Calculated properties

Hf0.5Zr0.5O2:Ca (Pca2₁, 3.12% cation-site substitution, 1.56% of O sites vacant for charge balance), (001) film at -3% biaxial strain, one quasi-random Zr16Hf15CaO63 cell, uniform polarization reversal through the tetragonal structure; r²SCAN (remark: not checked against measurements); ferroelectric switching barrier 53.6 meV per formula unit; E_reversed − E_initial (dopants fixed in place) 23.4 meV per formula unit; half the switched polarization along c 56.3 μC/cm2
polar orthorhombic HfO2 containing Ce on 12.5% of the cation sites in a planar arrangement, adjacent cation planes normal to the a axis being filled in turn, stress-free, Hf28Ce4O64 cell, uniform polarization reversal with the polar and spacer layers swapping roles; r²SCAN (remark: not checked against measurements; another path to the same state is lower); ferroelectric switching barrier 58.2 meV per formula unit
wurtzite Al0.75Sc0.25N with 50% Ga on the cation sublattice, stress-free, one quasi-random Ga24Sc12Al12N48 cell, uniform polarization reversal through the layered hexagonal structure; LDA (remark: not checked against measurements); ferroelectric switching barrier 208.4 meV per formula unit; E_reversed − E_initial (dopants fixed in place) 3.1 meV per formula unit
columnar-ordered Sc-substituted wurtzite GaN (Sc on 16.7% of cation sites, filled columns parallel to the c axis), stress-free, Ga40Sc8N48 cell, uniform polarization reversal through the layered hexagonal structure; GGA-PBEsol (remark: not checked against measurements); ferroelectric switching barrier 322.1 meV per formula unit; E_reversed − E_initial (dopants fixed in place) -0.1 meV per formula unit
wurtzite GaN with 50% Sc on the cation sublattice, (0001) film at -2% biaxial strain, one quasi-random Ga24Sc24N48 cell, lowest unconstrained path found for polarization reversal in 48 formula units; HSE06 on r²SCAN+rVV10 geometries (remark: not checked against measurements); ferroelectric switching barrier 70.9 meV per formula unit
wurtzite GaN with 25% Sc on the cation sublattice, (0001) film at 0% biaxial strain, one quasi-random Ga36Sc12N48 cell, uniform polarization reversal through the layered hexagonal structure; r²SCAN (remark: not checked against measurements); ferroelectric switching barrier 385.6 meV per formula unit; E_reversed − E_initial (dopants fixed in place) 2.1 meV per formula unit
wurtzite AlN with Sc on 8.33% of the cation sites, (0001) film at +1% biaxial strain, one quasi-random Al44Sc4N48 cell, uniform polarization reversal through the layered hexagonal structure; LDA (remark: not checked against measurements); ferroelectric switching barrier 267.4 meV per formula unit; E_reversed − E_initial (dopants fixed in place) 0.0 meV per formula unit
polar orthorhombic (Pca21) ZrO2 with Sc on 6.25% of the cation sites and compensating vacancies on 1.56% of the O sites, (111) film at -1% biaxial strain, one quasi-random Zr30Sc2O63 cell, uniform polarization reversal with oxygen crossing the cation planes, through Pbcm; GGA-PBEsol (remark: not checked against measurements); ferroelectric switching barrier 131.5 meV per formula unit; E_reversed − E_initial (dopants fixed in place) 4.1 meV per formula unit; half the switched polarization along c 65.4 μC/cm2
polar orthorhombic (Pca2_1) ZrO2, Sn on 3.12% of cation sites, uncompensated O vacancies on 1.56% of O sites, stress-free, one quasi-random Zr31SnO63 cell, uniform polarization reversal with the polar and spacer layers swapping roles; r²SCAN+rVV10 (remark: not checked against measurements); ferroelectric switching barrier 47.9 meV per formula unit; E_reversed − E_initial (dopants fixed in place) 20.8 meV per formula unit; half the switched polarization along c 51.0 μC/cm2
ZrO2:Al (Pca2₁, 6.25% cation-site substitution, 1.56% of O sites vacant for charge balance), (001) film at -2% biaxial strain, one quasi-random Zr30Al2O63 cell, uniform polarization reversal with oxygen crossing the cation planes, through Pbcm; r²SCAN (remark: not checked against measurements); ferroelectric switching barrier 126.1 meV per formula unit; E_reversed − E_initial (dopants fixed in place) 20.0 meV per formula unit; half the switched polarization along c 67.4 μC/cm2
wurtzite GaN with 8.33% Y on the cation sublattice, (0001) film at +3% biaxial strain, one quasi-random Ga44Y4N48 cell, uniform polarization reversal through the layered hexagonal structure; GGA-PBEsol (remark: not checked against measurements); ferroelectric switching barrier 352.0 meV per formula unit; E_reversed − E_initial (dopants fixed in place) 0.3 meV per formula unit
HfO2:Sr (Pca2₁, 3.12% cation-site substitution, 1.56% of O sites vacant for charge balance), (001) film at +3% biaxial strain, one quasi-random Hf31SrO63 cell, uniform polarization reversal with oxygen crossing the cation planes, through Pbcm; HSE06 on r²SCAN+rVV10 geometries (remark: not checked against measurements); ferroelectric switching barrier 208.1 meV per formula unit